CaO6SrZr2 (P4/mmm) was studied in PBEsol (remark: without LO-TO splitting), where its highest Γ-point phonon frequency equals 803 cm^-1.